Calculated properties

CaMnTe2O8 (C2/m)
functional: DFT-r2SCAN
remark: doubtful
electron effective mass m*: 1.20 m₀

TiSn3S5Se3 (R3m)
functional: mBJ
electron effective mass m*: 0.61 m₀

Fr2TlInCl6 (Fm-3m)
functional: DFT-HSE06
electron effective mass m*: 0.39 m₀

lithium aluminum selenide (LiAlSe2) (P-3m1)
functional: DFT-r2SCAN
electron effective mass m*: 0.37 m₀

Rb2Na2TiTe4 (C222)
functional: DFT-PBEsol
remark: doubtful
electron effective mass m*: 1.60 m₀

CdZrN2 (R-3m)
functional: DFT-PBEsol
electron effective mass m*: 0.84 m₀

magnesium germanium nitride (MgGeN2) (P3m1)
functional: DFT (LDA)
remark: doubtful: the gap is so narrow that the bands may be inverted
electron effective mass m*: 0.12 m₀

NaRbS (P42/mmc)
functional: PBEsol+D3
electron effective mass m*: 0.31 m₀

KAg2YCl6 (R-3)
functional: DFT-r2SCAN
electron effective mass m*: 0.52 m₀

Cd6S5Se (C222)
functional: LMBJ
electron effective mass m*: 0.24 m₀

Ag2InScO4 (P-3m1)
functional: mTASK
electron effective mass m*: 0.41 m₀

BaHfAs2O8 (C2/m)
functional: DFT-HSE06
electron effective mass m*: 0.47 m₀

Ag2CoBr4 (I-42m)
functional: DFT-PBEsol
remark: doubtful
electron effective mass m*: 7.43 m₀

Sc2AlN3 (Pmmm)
functional: DFT-r2SCAN
remark: doubtful
electron effective mass m*: 0.27 m₀

Zn8SeTe7 (P-42m)
functional: DFT-r2SCAN
electron effective mass m*: 0.12 m₀

Sr3CaTa2O9 (P-3m1)
functional: r2SCAN+D3(BJ)
electron effective mass m*: 0.64 m₀